Simulation summary

TmRuSi (Pnma), neutral missing Tm atom, under thulium-rich conditions; DFT (r2SCAN); defect formation energy 3.7 eV
Ga3AlN4 (Pm), neutral N vacancy, N-rich; DFT (r2SCAN); defect formation energy 4.4 eV